Simulation summary

Q: What does RPBE on r2SCAN geometries give for Re diffusion by exchange with a vacancy in RhSi in Pnma (Rh-site species + V_Rh pair, cell setting with b < a < c) (remark: the same calculation in r2SCAN missed its lab check)?
A: The diffusion activation energy at constant vacancy concentration is 2.54 eV.

Task: estimate the r²SCAN result for Sc diffusion by exchange with a vacancy in Pd2Si in P-62m (occupying the Pd lattice site, associated with a missing Pd atom) (remark: this method missed its lab check).
Answer: diffusion activation energy at constant vacancy concentration 1.10 eV

Q: What does optB86b-vdW on r2SCAN geometries give for Ge diffusion by exchange with a vacancy in AlIr in Pm-3m (occupying the Al lattice site, associated with a missing Al atom) (remark: the same calculation in r2SCAN missed its lab check; an upper bound)?
A: The diffusion activation energy at constant vacancy concentration is 1.89 eV.

Task: estimate the RPBE on r2SCAN geometries result for Sb diffusion by exchange with a vacancy in TaC in Fm-3m (occupying the C lattice site, associated with a missing C atom) (remark: the same calculation in r2SCAN missed its lab check; may not be converged with the cell's size).
Answer: diffusion activation energy at constant vacancy concentration 3.23 eV